Compound & Space group & Method & min. optical phonon freq. at Γ (imag. as negative) [1/cm] \\
\hline
VMo4 & C2/m, monoclinic & MACE-MPA-0 (machine-learned potential) & 153.2 \\
CaIrPtSi2 & P4/nmm & PBEsol & 61.96 \\